amorphous Ge38Se34S28; r2SCAN+rVV10 (remark: a learned potential made the glass); mass density: 3.77 g/cm³
non-crystalline Hf-Zr-La-O (cation ratio Hf:Zr:La = 56:33:11); r2SCAN+rVV10 (remark: a learned potential made the glass); mass density: 7.785 g/cm³; modulus of elasticity in tension: 142.484 GPa; mean coordination of the cations: 6.562; average nearest-neighbor bond length: 2.165 Å; formation energy relative to the pure elements: -3.716 eV/atom